Q: What does r²SCAN give for L12 FePd3 (at p = 7.5 GPa)?
A: The near-Fermi-level density of states (DOS, window half-width ≈ 0.2 eV) is 0.558 states/eV per atom, the mean Fermi velocity ⟨v_F⟩ is 4.116 10⁵ m/s, the spin polarization near E_F is -44.51 % and the largest local spin magnetic moment μ_spin is 3.543 μB.
Measurements on FePd3 (Cu3Au type, Pm-3m) at ambient pressure find an ordered moment of 2.73 μB (for Fe, 300 K, neutron diffraction and magnetization).

Task: estimate the OFR2 result for BaSr2Zn (P4/mmm).
Answer: formation energy from the elements -0.06 eV per atom

Q: What does r²SCAN+rVV10 give for rhombohedral Zr2VFe3 (R-3m) (at p = 16 GPa) (remark: doubtful)?
A: The near-Fermi-level density of states (DOS, window half-width ≈ 0.2 eV) is 0.716 states/eV per atom, the spin polarization near E_F is 18.24 % and the largest local spin magnetic moment μ_spin is 1.948 μB.

Q: What does PET-OMAD-S (machine-learned potential) give for Ga7P2AsSb4 (R3m)?
A: The formation energy from the elements is -0.17 eV per atom.

Task: estimate the r²SCAN result for hexagonal WTaSi2 (P-6m2) (fixed WMoSi2 cell).
Answer: mean nearest-neighbour (NN) spacing 2.489 Å and average distance from the Ta site to its 6 nearest neighbors 2.559 Å

Q: What does HSE06 give for orthorhombic CuPt4 (Fmmm)?
A: The near-Fermi-level density of states (DOS, window half-width ≈ 0.4 eV) is 0.941 states/eV per atom.

Task: estimate the PBEsol result for Ta3W4Ru (Pmm2).
Answer: softest optical mode frequency at q = 0 (negative if unstable) 91.62 1/cm, λ 0.575 and electron MFP at 300 K 3.194 nm

Task: estimate the r²SCAN result for YCuP2 (I-4m2) (remark: doubtful).
Answer: mean Fermi velocity ⟨v_F⟩ 4.871 10⁵ m/s

Q: What does LDA give for Ta3V2CN4 (P3m1)?
A: The near-Fermi-level density of states (DOS, window half-width ≈ 0.2 eV) is 0.350 states/eV per atom.

Task: estimate the PET-OMat-S (machine-learned potential) result for Co3NiCu8 (P-3m1).
Answer: Hill-averaged shear modulus G_H 63.54 GPa, aggregate Young's modulus Y (VRH) 168.1 GPa, single-crystal elastic constant C11 274.6 GPa, single-crystal elastic constant C12 120.4 GPa, single-crystal elastic constant C13 88.33 GPa and single-crystal elastic constant C33 278.3 GPa

Q: What does PET-OMat-S (machine-learned potential) give for monoclinic Cu2HgSnSTe3 (Cm) (at p = 3 GPa)?
A: The softest optical mode frequency at q = 0 (negative if unstable) is 26.67 1/cm.

Task: estimate the SCAN result for LuIn2Al (P4/mmm) (remark: doubtful).
Answer: mean Fermi velocity ⟨v_F⟩ 7.067 10⁵ m/s

Task: estimate the PBEsol result for monoclinic Y2Ag2TeSe3 (Cm).
Answer: bulk modulus B_0 55 GPa

Task: estimate the PET-OMat-S (machine-learned potential) result for monoclinic CsInCl2 (C2/c) (remark: doubtful: it relaxed to a cell whose proportions differ from the given one's by over 8%).
Answer: bulk modulus B_0 8 GPa

Q: What does HSE12 give for Heusler ZrPd2Al (Fm-3m)?
A: The volume per atom is 16.5 A^3/atom.

Task: estimate the r²SCAN result for trigonal YPd2AlGa2 (P-3m1).
Answer: ρ(300 K) 28.8 μΩ-cm